Relaxed structures from a DFT study of the Se vacancy at the perfect screw dislocation in ZnSe (F-43m)

They can include metastable forms and reference structures, such as a clean host or a free molecule. Learned potentials proposed many of the starting structures, and made any amorphous part.

The defect in the dipole's cell (Se287Zn288, charge -2), relaxed in r2SCAN:
575
Lattice="21.2817 -19.6264 2.0022 20.5827 19.6264 -2.0039 0 0 16.0278" pbc="T T T"
Zn 30.054 10.233 -0.945
Se 13.793 9.344 -0.828
Se 27.733 9.429 -0.757
Zn 16.106 10.169 -0.661
Se 16.101 12.616 -0.662
Se 25.434 6.164 -0.571
Se 20.761 9.391 -0.569
Zn 23.071 10.228 -0.596
Zn 25.373 13.516 -0.62
Se 18.465 6.092 -0.536
Zn 20.773 6.936 -0.505
Se 23.062 12.686 -0.54
Zn 18.402 13.451 -0.536
Zn 18.493 3.639 -0.356
Se 18.387 15.899 -0.389
Zn 20.677 16.744 -0.347
Se 20.61 19.193 -0.065
Zn 16.348 0.349 0.041
Zn 33.796 0.282 -0.011
Zn 23.256 0.434 0.007
Zn 40.729 0.395 -0.04
Se 14.083 -0.507 0.148
Se 27.817 -0.376 0.078
Zn 21.037 -2.872 0.303
Se 5.66 2.922 0.314
Se 25.717 -3.634 0.384
Zn 14.1 -2.927 0.532
Zn 28.067 -2.831 0.455
Zn 35.904 3.595 0.486
Zn 7.929 3.803 0.582
Se 33.611 2.743 0.728
Se 7.965 6.228 0.707
Se 30.403 -6.926 0.767
Zn 11.796 -6.166 0.917
Se 11.793 -3.726 0.937
Se 10.297 9.396 0.935
Zn 32.747 -6.161 1.048
Se 32.742 -3.737 1.031
Zn 10.313 6.947 1.044
Zn 31.229 6.987 0.967
Se 31.217 9.438 1.047
Se 9.461 -6.932 1.172
Se 28.895 6.227 1.237
Zn 12.63 10.175 1.151
Se 12.681 2.727 1.306
Zn 28.873 3.788 1.309
Se 14.974 6.049 1.329
Zn 26.564 10.251 1.265
Zn 14.934 13.421 1.339
Zn 7.093 -2.855 1.439
Zn 35.038 -2.926 1.44
Zn 17.286 6.891 1.447
Zn 24.261 6.97 1.432
Se 17.278 9.344 1.356
Se 24.248 9.428 1.397
Zn 19.585 10.187 1.432
Se 26.555 12.713 1.355
Zn 14.987 3.585 1.514
Se 21.949 6.137 1.507
Se 19.577 12.64 1.466
Zn 21.881 13.48 1.478
Se 4.768 -3.649 1.551
Se 26.598 2.92 1.617
Se 21.857 15.934 1.636
Se 19.68 2.835 1.677
Zn 21.981 3.685 1.674
Se 6.882 -0.377 1.83
Se 35.033 -0.517 1.919
Zn 2.296 0.433 1.931
Zn 37.282 0.344 1.959
Zn 19.796 0.393 2.009
Zn 26.663 0.491 2.028
Se 17.516 -0.467 2.067
Se 24.394 -0.393 2.055
Zn 12.791 0.291 2.058
Se 20.037 -16.787 2.304
Zn 22.317 -15.929 2.279
Se 22.212 -3.682 2.324
Zn 17.561 -2.912 2.347
Zn 24.525 -2.843 2.348
Zn 8.988 0.634 2.251
Zn 4.485 3.746 2.333
Se 37.125 2.785 2.432
Se 22.297 -13.48 2.453
Zn 17.628 -12.73 2.527
Zn 24.594 -12.628 2.504
Zn 19.934 -9.431 2.533
Se 19.93 -6.977 2.502
Zn 22.239 -6.133 2.478
Se 15.268 -3.753 2.528
Se 29.236 -3.625 2.547
Se 17.627 -10.27 2.614
Se 24.596 -10.18 2.554
Se 26.908 -6.892 2.588
Zn 15.279 -6.196 2.638
Se 9.14 3.006 2.61
Se 15.321 -13.559 2.659
Zn 26.908 -9.338 2.67
Zn 29.243 -6.079 2.732
Zn 12.971 -9.439 2.831
Se 31.73 -0.461 2.839
Zn 32.457 3.621 2.798
Se 12.963 -6.989 2.894
Se 32.404 6.095 2.902
Zn 31.581 -2.861 2.992
Zn 10.644 -2.85 2.97
Se 33.903 -7.013 3.088
Se 11.48 6.084 3.095
Zn 30.049 10.25 3.082
Zn 8.296 -6.095 3.213
Se 10.78 -0.45 3.217
Zn 11.525 3.629 3.213
Se 13.794 9.33 3.182
Se 30.062 3.009 3.311
Zn 13.811 6.882 3.301
Zn 27.72 7.015 3.258
Se 27.72 9.466 3.265
Zn 16.109 10.152 3.349
Se 8.3 -3.628 3.383
Se 25.415 6.18 3.449
Se 20.762 9.387 3.438
Zn 23.073 10.223 3.41
Se 16.102 12.596 3.352
Zn 25.374 13.511 3.384
Se 36.207 -3.769 3.458
Se 18.466 6.09 3.473
Zn 20.775 6.932 3.505
Se 23.063 12.68 3.467
Zn 18.4 13.445 3.475
Zn 3.574 -2.854 3.59
Zn 38.49 -2.92 3.633
Se 16.197 2.782 3.572
Zn 25.43 3.731 3.613
Se 18.377 15.891 3.628
Zn 29.9 0.64 3.696
Se 23.138 2.875 3.706
Zn 18.497 3.637 3.655
Zn 20.667 16.74 3.663
Se 38.449 -0.477 3.942
Se 3.455 -0.402 3.904
Zn 5.708 0.496 3.886
Se 20.586 19.187 3.949
Se 20.947 -0.431 4.041
Zn 33.713 0.291 4.002
Zn 23.229 0.433 4.026
Zn 40.714 0.385 3.969
Se 27.797 -0.377 4.106
Zn 16.353 0.348 4.053
Se 14.086 -0.506 4.157
Se 23.49 -16.751 4.261
Zn 18.828 -15.987 4.335
Zn 21.023 -2.879 4.3
Se 5.658 2.917 4.324
Se 18.726 -3.729 4.359
Se 25.695 -3.642 4.392
Se 18.809 -13.531 4.511
Se 25.765 -13.439 4.509
Zn 21.109 -12.685 4.465
Se 21.107 -10.232 4.534
Zn 23.415 -9.385 4.549
Se 23.409 -6.934 4.496
Zn 18.752 -6.179 4.502
Zn 14.102 -2.925 4.542
Zn 28.034 -2.85 4.49
Zn 35.902 3.574 4.492
Zn 16.45 -9.469 4.632
Se 16.446 -7.016 4.629
Zn 25.725 -6.095 4.567
Zn 7.928 3.795 4.59
Zn 14.146 -12.742 4.695
Zn 28.068 -12.597 4.693
Se 28.073 -10.158 4.696
Se 33.602 2.732 4.717
Se 7.963 6.219 4.713
Se 14.135 -10.28 4.804
Se 30.398 -6.937 4.783
Zn 30.41 -9.384 4.905
Zn 11.797 -6.162 4.928
Se 11.795 -3.724 4.947
Se 10.295 9.38 4.94
Se 32.728 -3.739 5.024
Zn 31.245 6.93 4.952
Se 31.222 9.396 5.041
Zn 32.736 -6.169 5.062
Zn 10.312 6.935 5.051
Se 9.46 -6.92 5.187
Se 28.893 6.223 5.243
Zn 12.626 10.168 5.157
Se 12.68 2.728 5.314
Zn 28.865 3.787 5.349
Se 14.973 6.048 5.34
Zn 26.553 10.267 5.291
Zn 14.922 13.408 5.346
Zn 7.094 -2.856 5.446
Se 17.277 9.342 5.37
Se 24.242 9.43 5.411
Zn 19.585 10.185 5.44
Se 26.551 12.724 5.369
Zn 35.028 -2.94 5.458
Zn 14.987 3.585 5.522
Se 21.944 6.133 5.522
Zn 17.285 6.889 5.457
Zn 24.251 6.973 5.463
Se 19.578 12.637 5.474
Zn 21.882 13.478 5.484
Se 4.77 -3.653 5.556
Se 26.588 2.918 5.632
Se 21.858 15.932 5.64
Se 19.681 2.83 5.691
Zn 21.982 3.68 5.704
Se 6.884 -0.379 5.838
Se 35.005 -0.527 5.883
Zn 2.276 0.425 5.941
Zn 37.259 0.333 5.971
Zn 19.806 0.387 6.034
Se 17.522 -0.471 6.079
Se 24.37 -0.398 6.062
Zn 12.79 0.292 6.065
Zn 26.634 0.492 6.074
Se 20.018 -16.797 6.308
Zn 22.302 -15.939 6.285
Se 22.179 -3.693 6.324
Zn 24.48 -2.849 6.348
Zn 8.987 0.635 6.261
Zn 4.474 3.736 6.34
Zn 17.565 -2.917 6.358
Se 37.108 2.775 6.446
Se 22.285 -13.489 6.459
Zn 17.617 -12.742 6.536
Zn 24.584 -12.637 6.511
Zn 19.923 -9.441 6.54
Se 19.917 -6.988 6.508
Zn 22.224 -6.143 6.485
Se 15.27 -3.76 6.535
Se 29.219 -3.631 6.547
Se 17.617 -10.283 6.621
Se 24.586 -10.19 6.56
Se 26.894 -6.903 6.596
Zn 15.278 -6.205 6.645
Se 9.14 3.007 6.619
Se 15.312 -13.577 6.664
Zn 26.899 -9.349 6.68
Zn 29.226 -6.085 6.746
Zn 12.968 -9.455 6.836
Zn 32.442 3.594 6.831
Se 12.962 -7.003 6.899
Se 31.712 -0.47 6.917
Se 32.405 6.078 6.907
Zn 31.584 -2.883 7.009
Zn 10.645 -2.848 6.979
Se 33.891 -7.024 7.094
Se 11.479 6.086 7.106
Zn 30.053 10.234 7.076
Zn 8.293 -6.087 7.226
Se 10.781 -0.448 7.225
Zn 11.526 3.631 7.222
Se 13.789 9.339 7.194
Se 30.058 2.998 7.314
Zn 13.809 6.89 7.31
Zn 27.726 7.004 7.278
Se 27.722 9.459 7.272
Se 8.3 -3.623 7.393
Se 20.76 9.388 7.448
Zn 16.105 10.162 7.359
Zn 23.069 10.228 7.423
Se 16.097 12.605 7.365
Zn 25.371 13.517 7.398
Se 36.183 -3.79 7.466
Se 18.464 6.09 7.482
Se 25.42 6.169 7.462
Zn 20.772 6.934 7.517
Se 23.061 12.684 7.476
Zn 18.397 13.448 7.479
Zn 3.574 -2.856 7.595
Zn 38.459 -2.921 7.645
Se 16.194 2.781 7.579
Se 18.377 15.894 7.628
Zn 29.857 0.631 7.732
Se 23.155 2.868 7.725
Zn 18.493 3.637 7.664
Zn 25.459 3.713 7.667
Zn 20.666 16.739 7.665
Se 3.455 -0.403 7.906
Zn 5.707 0.496 7.891
Se 20.591 19.188 7.941
Se 38.395 -0.484 7.968
Zn 33.75 0.26 8.016
Zn 40.665 0.372 7.983
Se 20.973 -0.43 8.062
Se 27.76 -0.395 8.111
Zn 16.35 0.347 8.058
Zn 23.272 0.425 8.077
Se 14.084 -0.508 8.163
Se 23.476 -16.759 8.268
Zn 18.81 -15.999 8.345
Zn 21.032 -2.878 8.322
Se 5.657 2.918 8.33
Se 18.732 -3.729 8.371
Se 25.621 -3.664 8.379
Se 18.799 -13.541 8.519
Se 25.756 -13.451 8.515
Zn 21.098 -12.696 8.473
Se 21.095 -10.243 8.54
Se 23.388 -6.949 8.501
Zn 18.752 -6.18 8.513
Zn 14.103 -2.928 8.547
Zn 27.942 -2.878 8.46
Zn 35.874 3.571 8.516
Zn 16.447 -9.474 8.641
Zn 23.401 -9.398 8.556
Se 16.446 -7.019 8.637
Zn 25.703 -6.112 8.575
Zn 7.927 3.799 8.598
Zn 14.141 -12.753 8.705
Zn 28.06 -12.611 8.698
Se 28.062 -10.176 8.702
Se 33.595 2.716 8.745
Se 7.963 6.223 8.721
Se 14.133 -10.288 8.81
Se 30.38 -6.97 8.781
Zn 30.401 -9.406 8.908
Zn 11.797 -6.167 8.931
Se 32.671 -3.768 9.031
Se 11.796 -3.727 8.952
Zn 31.244 6.939 8.956
Se 10.295 9.393 8.952
Se 31.224 9.405 9.041
Zn 32.708 -6.177 9.069
Zn 10.312 6.947 9.061
Se 9.461 -6.931 9.188
Se 28.906 6.209 9.248
Zn 12.623 10.195 9.168
Se 12.68 2.728 9.322
Se 14.972 6.05 9.346
Zn 26.558 10.261 9.3
Zn 34.972 -2.925 9.442
Zn 28.952 3.768 9.445
Se 17.276 9.346 9.377
Se 24.244 9.432 9.418
Zn 19.583 10.19 9.447
Se 26.554 12.721 9.377
Zn 14.918 13.453 9.354
Zn 7.094 -2.853 9.455
Zn 14.986 3.586 9.529
Se 21.947 6.134 9.528
Zn 17.284 6.893 9.465
Zn 24.257 6.975 9.469
Se 19.577 12.642 9.48
Zn 21.879 13.482 9.493
Se 4.769 -3.649 9.565
Se 26.641 2.885 9.65
Se 21.858 15.937 9.646
Se 19.68 2.831 9.696
Zn 21.983 3.68 9.708
Se 6.884 -0.376 9.845
Zn 2.279 0.428 9.941
Se 34.857 -0.587 9.952
Zn 37.094 0.28 9.992
Zn 19.8 0.389 10.033
Se 17.519 -0.47 10.083
Se 24.46 -0.385 10.095
Zn 12.79 0.291 10.072
Zn 26.802 0.439 10.228
Se 20 -16.808 10.318
Zn 22.285 -15.952 10.293
Se 22.202 -3.686 10.343
Zn 8.989 0.637 10.267
Zn 4.478 3.743 10.345
Zn 17.565 -2.915 10.365
Zn 24.513 -2.832 10.39
Se 22.275 -13.502 10.464
Zn 17.614 -12.743 10.547
Zn 24.573 -12.654 10.518
Se 19.921 -6.985 10.517
Zn 22.229 -6.136 10.497
Se 15.271 -3.757 10.542
Se 29.024 -3.746 10.493
Zn 31.132 -2.463 10.491
Se 37.085 2.762 10.465
Se 17.618 -10.282 10.63
Se 24.566 -10.211 10.566
Zn 19.924 -9.439 10.55
Se 26.856 -6.948 10.599
Se 9.141 3.009 10.626
Se 15.311 -13.577 10.676
Zn 26.877 -9.38 10.686
Zn 15.279 -6.201 10.65
Zn 29.194 -6.156 10.747
Zn 12.969 -9.45 10.84
Se 12.963 -6.997 10.904
Zn 32.361 3.597 10.869
Se 32.41 6.102 10.905
Zn 10.645 -2.85 10.984
Se 33.891 -6.997 11.105
Se 11.481 6.09 11.112
Zn 30.056 10.234 11.08
Zn 8.296 -6.093 11.229
Se 10.78 -0.449 11.23
Se 30.142 2.687 11.213
Zn 11.526 3.635 11.229
Se 13.792 9.344 11.196
Zn 31.604 -0.328 11.292
Zn 13.81 6.895 11.315
Zn 27.746 6.993 11.278
Se 27.729 9.45 11.279
Se 8.301 -3.627 11.398
Zn 16.105 10.172 11.364
Zn 23.07 10.229 11.429
Se 16.098 12.616 11.366
Zn 25.372 13.517 11.404
Se 36.183 -3.748 11.474
Se 18.465 6.092 11.488
Se 25.429 6.169 11.461
Zn 20.773 6.936 11.52
Se 20.761 9.39 11.453
Se 23.062 12.686 11.482
Zn 18.397 13.455 11.485
Zn 3.574 -2.852 11.602
Zn 38.459 -2.916 11.645
Se 16.194 2.782 11.585
Zn 25.468 3.708 11.626
Se 18.384 15.902 11.629
Se 23.157 2.871 11.723
Zn 18.493 3.639 11.668
Zn 20.672 16.748 11.671
Se 38.415 -0.469 11.933
Se 3.456 -0.399 11.909
Zn 5.708 0.5 11.897
Se 20.595 19.197 11.94
Zn 23.256 0.422 12.041
Zn 40.682 0.384 11.967
Se 20.963 -0.43 12.058
Se 28.116 -0.328 12.134
Zn 16.35 0.348 12.064
Se 14.084 -0.507 12.17
Se 23.481 -16.756 12.27
Zn 21.036 -2.876 12.327
Se 5.66 2.922 12.336
Zn 18.786 -16.011 12.353
Se 18.735 -3.725 12.378
Se 25.691 -3.648 12.412
Se 18.803 -13.544 12.525
Se 25.763 -13.443 12.521
Zn 21.1 -12.694 12.479
Se 21.102 -10.239 12.548
Se 23.403 -6.939 12.511
Zn 18.755 -6.174 12.519
Zn 28.006 -2.724 12.452
Zn 33.291 0.654 12.524
Zn 35.968 3.672 12.532
Zn 16.451 -9.461 12.646
Zn 23.408 -9.389 12.563
Se 16.449 -7.009 12.643
Zn 25.72 -6.09 12.578
Zn 14.103 -2.927 12.554
Zn 7.929 3.804 12.604
Zn 14.14 -12.736 12.711
Zn 28.068 -12.595 12.707
Se 28.078 -10.158 12.708
Se 7.967 6.229 12.728
Se 14.137 -10.27 12.815
Se 30.417 -6.919 12.788
Zn 30.415 -9.358 12.917
Zn 11.798 -6.165 12.938
Se 33.639 3.077 12.868
Zn 31.237 6.931 12.938
Se 11.796 -3.726 12.959
Se 32.722 -3.642 12.953
Se 10.3 9.402 12.956
Se 31.222 9.401 13.049
Zn 32.754 -6.036 13.063
Zn 10.315 6.954 13.066
Se 9.463 -6.931 13.194
Zn 28.993 3.623 13.161
Se 28.925 6.121 13.22
Zn 12.629 10.201 13.166
Se 12.68 2.729 13.328
Zn 26.561 10.26 13.3
Se 14.973 6.052 13.351
Se 17.277 9.348 13.38
Se 24.246 9.43 13.422
Se 26.554 12.719 13.382
Zn 14.922 13.461 13.354
Zn 7.095 -2.854 13.46
Zn 34.956 -2.856 13.462
Zn 14.986 3.588 13.534
Se 21.948 6.136 13.532
Zn 17.284 6.895 13.469
Zn 24.26 6.971 13.461
Zn 19.584 10.192 13.452
Se 19.578 12.644 13.485
Zn 21.881 13.485 13.498
Se 4.77 -3.648 13.571
Se 26.65 2.883 13.616
Se 19.681 2.833 13.701
Zn 21.983 3.682 13.7
Se 21.859 15.94 13.652
Se 6.884 -0.376 13.85
Se 35.048 -0.43 13.932
Zn 2.283 0.435 13.944
Zn 26.722 0.409 13.921
Zn 19.802 0.391 14.035
Zn 37.29 0.372 13.989
Se 17.519 -0.468 14.089
Se 24.416 -0.397 14.072
Zn 12.789 0.292 14.078
Se 20.015 -16.794 14.317
Zn 22.299 -15.937 14.294
Zn 8.988 0.639 14.273
Se 22.208 -3.681 14.351
Zn 17.566 -2.913 14.371
Zn 24.519 -2.841 14.373
Zn 4.482 3.748 14.351
Se 22.29 -13.485 14.47
Zn 17.654 -12.693 14.548
Zn 24.588 -12.631 14.522
Se 19.932 -6.968 14.525
Zn 22.24 -6.129 14.501
Se 15.271 -3.755 14.549
Se 29.241 -3.614 14.535
Se 37.153 2.814 14.469
Se 17.639 -10.242 14.636
Se 24.593 -10.183 14.572
Zn 19.944 -9.418 14.555
Se 26.908 -6.893 14.604
Se 9.141 3.011 14.632
Se 15.354 -13.489 14.684
Zn 26.907 -9.337 14.687
Zn 15.279 -6.199 14.657
Zn 29.239 -6.052 14.736
Zn 12.967 -9.449 14.845
Se 12.963 -6.995 14.912
Se 31.771 -0.489 14.931
Zn 32.439 3.756 14.912
Zn 31.621 -2.906 14.961
Zn 10.643 -2.848 14.99
Se 32.395 6.201 14.96
Se 33.901 -6.989 15.094
Se 11.481 6.092 15.117
Zn 8.296 -6.093 15.234
Se 10.779 -0.448 15.237
Zn 11.527 3.636 15.235
Zn 27.757 6.962 15.231
Se 30.07 3.024 15.315
Zn 13.811 6.894 15.32
Se 8.3 -3.627 15.404
Se 36.202 -3.728 15.459
Zn 38.486 -2.905 15.649
Zn 3.576 -2.85 15.609
Se 16.194 2.783 15.591
Zn 25.47 3.706 15.588
Zn 29.913 0.654 15.654
Se 23.16 2.876 15.721
Se 3.457 -0.396 15.915
Zn 5.71 0.5 15.903
Se 38.468 -0.462 15.963
Se 20.965 -0.425 16.063
Se 23.486 -16.749 16.276
Zn 18.849 -15.969 16.363
Se 18.737 -3.72 16.385
Se 18.825 -13.513 16.532
Se 25.766 -13.436 16.528
Zn 21.122 -12.674 16.488
Se 23.42 -6.927 16.517
Zn 18.76 -6.169 16.526
Se 21.118 -10.221 16.555
Zn 23.424 -9.377 16.569
Zn 25.737 -6.083 16.582
Zn 14.157 -12.71 16.721
Zn 28.069 -12.592 16.712
Se 28.076 -10.153 16.714
Zn 16.459 -9.451 16.655
Se 16.453 -7 16.652
Se 14.143 -10.251 16.828
Zn 30.412 -9.37 16.921
